Q: What does DFT-r2SCAN give for Mg4InSn (P4/mmm, No. 123)?
A: The worst-axis ρ_0λ is 28.5 ×10⁻¹⁶ Ω m².

Q: What does DFT-r2SCAN give for Cs(NH3)NH2 (Pnma)?
A: The average Bader volume per Cs atom is 35.7 Å³, the average Bader volume per N atom is 19.0 Å³ and the average Bader volume per H atom is 4.2 Å³.

Task: estimate the DFT-r2SCAN result for Rb2Li2CeTe4 (C2/m, No. 12).
Answer: r2SCAN-calculated gap in the absence of spin-orbit effects 0.75 eV

Q: What does r2SCAN+rVV10 give for ordered Rb2Ge0.5Si0.5Se3 (Cm, No. 8)?
A: The ΔE_f is -1.1 eV atom⁻¹.